DFT results

r²SCAN gives Ca2LaTl in P4/mmm, tetragonal an E_f of -0.27 eV per atom. r2SCAN+rVV10 predicts that Mn3Br2Cl5 in P-1, triclinic has a mass density of 3.49 g/cc, an energy relative to the most stable decomposition products of 19 meV per atom and an atomisation energy per atom of 3.41 eV per atom. r2SCAN+rVV10 gives Sc2SnF8 in Cmc2_1, orthorhombic a shear modulus of elasticity of 21 GPa and a Young's modulus of elasticity of 51 GPa. r2SCAN+rVV10 gives Co2S3 in R-3c an E_f of -0.53 eV per atom. Experiment gives Co2S3 (phase not stated) a formation enthalpy of -51 kcal/mol, or -0.442 eV/atom (298 K). r2SCAN+U gives CoSnBr5F in P2_1, monoclinic a calculated energy band gap of 2.29 eV. r²SCAN gives Co2WAl in Fm-3m, cubic an E_f of -0.19 eV per atom. r2SCAN+rVV10 gives Tl3Cu2O4Br in P4/mmm, tetragonal a total magnetic moment per atom of 0.00 μB/atom. r²SCAN predicts that SrCaFeF6 in Imm2 has a total magnetic moment per atom of 0.00 μB/atom. r2SCAN+rVV10 gives Cr3TeI7 in P3m1 a total magnetic moment per atom of 0.82 μB/atom. r2SCAN+rVV10 gives Mn2FeCl7 in P1, triclinic a conduction-band-edge exchange splitting ΔEex of 2.20 eV. r²SCAN gives Y5Pd4 in P-1, triclinic a mass density of 6.55 g/cc, an energy relative to the most stable decomposition products of 35 meV per atom, an atomisation energy per atom of 4.90 eV per atom and a N(EF) of 0.73 per eV per atom. G0W0@r2SCAN predicts that magnesium hexafluorosilicate (MgSiF6) in R-3, rhombohedral has a smallest vertical quasi-particle gap at the G₀W₀ level with an r²SCAN reference of 13.75 eV and a direct QP gap minus fundamental QP gap (G_0W_0 from r2SCAN) of 0.00 eV.